First-principles data

bare Pt(111), HfCl4 adsorbed on a full inhibitor layer of butanal (bound by butanal → C4H7O* + ½ H2; 5.4 per nm²), less one molecule per cell,, 1.67 nm² cell, gas at 10 Pa / transition-state theory on r²SCAN+rVV10 (remark: not checked against measurements; the reference layer relaxed to a lower form; with estimated vibrations) / log10 of the equilibrium fractional coverage by the intact molecule at 250 °C, ignoring reactions: -0.4
amorphous MoO₃ with 4.1 OH/nm² (model of the native oxide on Mo), HfCl4 adsorbed on a full inhibitor layer of bis(dimethylamino)dimethylsilane (bound by SiMe2(NMe2)2 + H* → SiC4H12N* + C2H7N; 2.0 per nm²), in-plane cell area 1.46 nm², pressure of the gas 10 Pa / transition-state theory on optB88-vdW//r²SCAN+rVV10 (remark: not checked against measurements; one patch of a glass that a learned potential made; with estimated vibrations) / log10 of the equilibrium fractional coverage by the intact molecule at 250 °C, ignoring reactions: -2.2
TiN (100), bare, tricarbonyl(cycloheptatriene)molybdenum adsorbed on a full inhibitor layer of pyridine (bound by pyridine → C5H4N* + ½ H2; 4.5 per nm²), less one molecule per cell,, in-plane cell area 1.78 nm², pressure of the gas 10 Pa / transition-state theory on optB88-vdW//r²SCAN+rVV10 (remark: not checked against measurements; its electronic state is in doubt; with estimated vibrations) / log10 of the equilibrium fractional coverage by the intact molecule at 250 °C, ignoring reactions: -7.7
4H-SiC(0001), with one H on each top Si atom, RuO4 adsorbed, 0.98 nm² cell, gas at 10 Pa / transition-state theory on rev-vdW-DF2//r²SCAN+rVV10 (remark: not checked against measurements; on the hexagonally stacked one of this polytype's two terraces) / log10 of the equilibrium fractional coverage by the intact molecule at 250 °C, ignoring reactions: -9.3
H-terminated Ge(100)-(2×1), one H per surface dimer atom, SiHCl3 adsorbed, in-plane cell area 1.28 nm², pressure of the gas 10 Pa / transition-state theory on r²SCAN+rVV10 (remark: not checked against measurements) / log10 of the equilibrium fractional coverage by the intact molecule at 250 °C, ignoring reactions: -9.8
amorphous HfO₂ film surface with an areal OH density of 6.7/nm², tetrakis(ethylmethylamido)hafnium adsorbed on a full inhibitor layer of ethanol (bound by EtOH + OH* → C2H5O* + H2O; 5.9 per nm²), in-plane cell area 1.19 nm², pressure of the gas 10 Pa / transition-state theory on ωB97M-V//r²SCAN+rVV10 (remark: not checked against measurements; crowded by its periodic images; one patch of a glass that a learned potential made; with estimated vibrations) / log10 of the equilibrium fractional coverage by the intact molecule at 250 °C, ignoring reactions: -7.1
amorphous Ta₂O₅ film surface with an areal OH density of 4.7/nm², MoCl5 adsorbed on a full inhibitor layer of trimethoxy(propyl)silane (bound by Si(nPr)(OMe)3 + H* → SiC5H13O2* + CH4O; 1.6 per nm²), less one molecule per cell,, in-plane cell area 1.27 nm², pressure of the gas 10 Pa / transition-state theory on optB88-vdW//r²SCAN+rVV10 (remark: not checked against measurements; one patch of a glass that a learned potential made; the slab has a lower form; with estimated vibrations) / log10 of the equilibrium fractional coverage by the intact molecule at 400 °C, ignoring reactions: -3.0
methylated amorphous SiO2 (a model of SiOCH), with 2.8 Si-CH3 and 1.4 OH per nm², carrying the product of O-H* + CoCp(CO)2 → O-Co(CO)2* + CpH, H2 adsorbed, in-plane cell area 1.45 nm², pressure of the gas 10 Pa / transition-state theory on HSE06-D3(BJ)//r²SCAN+rVV10 (remark: not checked against measurements; a structure isn't fully relaxed; one patch of a glass that a learned potential made; the slab may have a lower form) / log10 of the equilibrium fractional coverage by the intact molecule at 250 °C, ignoring reactions: -8.6
(2×1)-reconstructed Si₀.₅Ge₀.₅(100) with each dimer atom capped by one Cl, Si3H8 adsorbed, in-plane cell area 1.22 nm², pressure of the gas 10 Pa / transition-state theory on ωB97M-V//r²SCAN+rVV10 (remark: not checked against measurements; one random arrangement of the alloy) / log10 of the equilibrium fractional coverage by the intact molecule at 250 °C, ignoring reactions: -9.1
Mo (110), bare, AlCl3 adsorbed on a full inhibitor layer of aniline (bound by aniline → C6H6N* + ½ H2; 2.6 per nm²), less one molecule per cell,, in-plane cell area 1.54 nm², pressure of the gas 10 Pa / transition-state theory on r²SCAN+rVV10 (remark: not checked against measurements; with estimated vibrations) / log10 of the equilibrium fractional coverage by the intact molecule at 250 °C, ignoring reactions: 0.0
NH₂/NH-terminated amorphous Si₃N₄ (4.3 NH₂/nm², 4.3 NH/nm²), tricarbonyl(trimethylenemethane)ruthenium adsorbed on a full inhibitor layer of octylphosphonic acid (bound by OctPO3H2 + NH2* → PC8H18O3* + NH3; 4.3 per nm²), less one molecule per cell,, in-plane cell area 1.16 nm², pressure of the gas 10 Pa / transition-state theory on rev-vdW-DF2//r²SCAN+rVV10 (remark: not checked against measurements; energies may be too low, as the slab itself rearranged; one patch of a glass that a learned potential made; the reference layer relaxed to a lower form; the slab has a lower form; with estimated vibrations) / log10 of the equilibrium fractional coverage by the intact molecule at 250 °C, ignoring reactions: -8.4
Cu (111), bare, Si2Cl6 adsorbed on a full inhibitor layer of aniline (bound by aniline → C6H6N* + ½ H2; 5.4 per nm²), less one molecule per cell,, in-plane cell area 1.48 nm², pressure of the gas 10 Pa / transition-state theory on optB88-vdW//r²SCAN+rVV10 (remark: not checked against measurements; with estimated vibrations) / log10 of the equilibrium fractional coverage by the intact molecule at 400 °C, ignoring reactions: -10.0
bare WC(0001), ending in W, tetrakis(dimethylamido)hafnium adsorbed on a full inhibitor layer of aniline (bound by aniline → C6H6N* + ½ H2; 3.4 per nm²), 0.88 nm² cell, gas at 10 Pa / transition-state theory on r²SCAN+rVV10 (remark: not checked against measurements; crowded by its periodic images; the layer has a lower form; with estimated vibrations) / log10 of the equilibrium fractional coverage by the intact molecule at 250 °C, ignoring reactions: -6.2
Ir (111), bare, HfCl4 adsorbed on a full inhibitor layer of (dimethylamino)trimethylsilane (bound by SiMe3(NMe2) → SiC5H14N* + ½ H2; 1.9 per nm²), less one molecule per cell,, in-plane cell area 1.59 nm², pressure of the gas 10 Pa / transition-state theory on r²SCAN+rVV10 (remark: not checked against measurements; with estimated vibrations) / log10 of the equilibrium fractional coverage by the intact molecule at 250 °C, ignoring reactions: 0.0
W (110), bare, Mo(CO)6 adsorbed on a full inhibitor layer of 1-octanethiol (bound by OctSH → C8H17S* + ½ H2; 6.1 per nm²), in-plane cell area 1.48 nm², pressure of the gas 10 Pa / transition-state theory on r²SCAN+rVV10 (remark: not checked against measurements; with estimated vibrations) / log10 of the equilibrium fractional coverage by the intact molecule at 250 °C, ignoring reactions: -10.5
Ru (0001), bare, bis(ethylcyclopentadienyl)ruthenium adsorbed on a full inhibitor layer of pinacolborane (bound by HBpin → BC6H12O2* + ½ H2; 2.5 per nm²), less one molecule per cell,, in-plane cell area 1.57 nm², pressure of the gas 10 Pa / transition-state theory on r²SCAN+rVV10 (remark: not checked against measurements; with estimated vibrations) / log10 of the equilibrium fractional coverage by the intact molecule at 250 °C, ignoring reactions: -6.3
amorphous WO3 with 4.1 OH per nm² (a model of tungsten's native oxide), carrying the product of Ru(PhEt)(Et-chd) → Ru(PhEt)* + Et-chd, H2 adsorbed, in-plane cell area 1.46 nm², pressure of the gas 10 Pa / transition-state theory on optB88-vdW//r²SCAN+rVV10 (remark: not checked against measurements; its electronic state is in doubt; one patch of a glass that a learned potential made; the precursor's own reaction is doubtful) / log10 of the equilibrium fractional coverage by the intact molecule at 250 °C, ignoring reactions: -7.5
RuO₂ (110), bare, tetrakis(dimethylamido)hafnium adsorbed, in-plane cell area 1.18 nm², pressure of the gas 10 Pa / transition-state theory on rev-vdW-DF2//r²SCAN+rVV10 (remark: this method missed its lab check on desorption; its electronic state is in doubt; r2SCAN+rVV10's magnetism here may be an artefact) / log10 of the equilibrium fractional coverage by the intact molecule at 250 °C, ignoring reactions: 0.0
Co (0001), bare, tetrakis(dimethylamido)hafnium adsorbed on a full inhibitor layer of butylphosphonic acid (bound by BuPO3H2 → PC4H10O3* + ½ H2; 5.4 per nm²), less one molecule per cell,, in-plane cell area 1.47 nm², pressure of the gas 10 Pa / transition-state theory on optB88-vdW//r²SCAN+rVV10 (remark: not checked against measurements; with estimated vibrations) / log10 of the equilibrium fractional coverage by the intact molecule at 250 °C, ignoring reactions: -6.8
θ-TaN(0001) slab with a complete layer of NH sitting where the next N atoms would be, MoCl5 adsorbed, in-plane cell area 0.89 nm², pressure of the gas 10 Pa / transition-state theory on rev-vdW-DF2//r²SCAN+rVV10 (remark: not checked against measurements; crowded by its periodic images; includes a change of the surface's moments; its electronic state is in doubt; the adsorbed molecule is an ion) / log10 of the equilibrium fractional coverage by the intact molecule at 250 °C, ignoring reactions: -0.1
amorphous Al2O3 with 7.2 F per nm², HfCl4 adsorbed on a full inhibitor layer of (dimethylamino)trimethylsilane (bound by SiMe3(NMe2) → SiMe3(NMe2)*; 0.9 per nm²), 1.11 nm² cell, gas at 10 Pa / transition-state theory on HSE06-D3(BJ)//r²SCAN+rVV10 (remark: not checked against measurements; one patch of a glass that a learned potential made; the slab has a lower form; with estimated vibrations) / log10 of the equilibrium fractional coverage by the intact molecule at 250 °C, ignoring reactions: -0.2
AlN(0001), with NH2 on three in four of the top Al atoms and NH3 on the rest, carrying the product of Mo(PhEt)2 → Mo(PhEt)* + PhEt, H2 adsorbed, in-plane cell area 1.00 nm², pressure of the gas 10 Pa / transition-state theory on r²SCAN+rVV10 (remark: not checked against measurements; its electronic state is in doubt; the polar slab has an unscreened field; the precursor's own reaction is doubtful) / log10 of the equilibrium fractional coverage by the intact molecule at 250 °C, ignoring reactions: -7.0
monoclinic ZrO₂(1̄11), hydroxylated (4.5 bridging OH per nm²), HfCl4 adsorbed on a full inhibitor layer of acetic acid (bound by AcOH + OH* → C2H3O2* + H2O; 4.5 per nm²), less one molecule per cell,, in-plane cell area 1.33 nm², pressure of the gas 10 Pa / transition-state theory on rev-vdW-DF2//r²SCAN+rVV10 (remark: not checked against measurements; with estimated vibrations) / log10 of the equilibrium fractional coverage by the intact molecule at 250 °C, ignoring reactions: 0.0
a-TiO₂ (4.1 OH/nm²) after the reaction O-H* + Mo(NMe2)4 → O-Mo(NMe2)3* + HNMe2, H2 adsorbed, in-plane cell area 1.46 nm², pressure of the gas 10 Pa / transition-state theory on HSE06-D3(BJ)//r²SCAN+rVV10 (remark: not checked against measurements; one patch of a glass that a learned potential made; the precursor's own reaction is doubtful) / log10 of the equilibrium fractional coverage by the intact molecule at 250 °C, ignoring reactions: -7.4
wurtzite CoO(0001) with 5.7 bridging OH per nm² (a model of cobalt's native oxide), H2 adsorbed on a full inhibitor layer of 3-hexyne (bound by hexyne + H* → C6H11*; 2.8 per nm²), 1.40 nm² cell, gas at 10 Pa / transition-state theory on optB88-vdW//r²SCAN+rVV10 (remark: r2SCAN+rVV10 missed its lab check on layers' densities and losses; this method nearly closes the oxide's gap) / log10 of the equilibrium fractional coverage by the intact molecule at 250 °C, ignoring reactions: -6.0
(0001) facet of wurtzite-type ZnO bearing 5.6 bridging hydroxyl (OH) groups per square nanometer, MoO2Cl2 adsorbed on a full inhibitor layer of (dimethylamino)trimethylsilane (bound by SiMe3(NMe2) + H* → SiC3H9* + C2H7N; 2.8 per nm²), less one molecule per cell,, in-plane cell area 1.44 nm², pressure of the gas 10 Pa / transition-state theory on rev-vdW-DF2//r²SCAN+rVV10 (remark: not checked against measurements; the polar slab has an unscreened field; with estimated vibrations) / log10 of the equilibrium fractional coverage by the intact molecule at 400 °C, ignoring reactions: -0.3
rutile SnO₂(110) terminated by 4.7 terminal and 4.7 bridging OH groups per nm², bis(ethylcyclopentadienyl)ruthenium adsorbed on a full inhibitor layer of (dimethylamino)trimethylsilane (bound by SiMe3(NMe2) + H* → SiC3H9* + C2H7N; 2.3 per nm²), in-plane cell area 1.29 nm², pressure of the gas 10 Pa / transition-state theory on rev-vdW-DF2//r²SCAN+rVV10 (remark: not checked against measurements; sensitive to the slab's thickness; with estimated vibrations) / log10 of the equilibrium fractional coverage by the intact molecule at 250 °C, ignoring reactions: -10.7